Computed values

compound & case & theory & remark & result \\
\hline
SrTiO3–BaZrO3 perovskite superlattice with (001) orientation & 3 and 1 cation planes in turn, stress-free, space group Pc, pseudocubic axes a ≤ b & r²SCAN+rVV10 & not checked against measurements & lattice parameter a 3.988 Å; unit-cell dimension b 3.988 Å; c-axis length 3.970 Å; Vf.u. 63.13 Å3; ⟨B–X–B⟩ angle (B = octahedral cation, X = bridging anion) 169.1 degrees; maximum deviation of the cell angles from 90° 0.2 degrees \\
rock salt-type ZnO:Sr (25% of cations) & zero pressure, one Zn36Sr12O48 SQS & DFT (r2SCAN) & not checked against measurements & lattice parameter a 4.563 Å \\
wurtzite AlN with In on 8.33% of the cation sites & (0001) film at 0% biaxial strain, one quasi-random Al44In4N48 cell & DFT (r2SCAN) & not checked against measurements & lattice parameter a 3.142 Å; unit-cell parameter c 5.043 Å \\
polar Pca2₁ phase of Hf0.5Zr0.5O2 with 6.25 cat.% La and compensating vacancies on 1.56% of O sites & (111) thin film under -1% biaxial strain, one quasirandom Hf15Zr15La2O63 supercell & DFT-PBEsol & not checked against measurements & lattice parameter a 5.244 Å; cell length b 5.045 Å; unit-cell parameter c 5.095 Å \\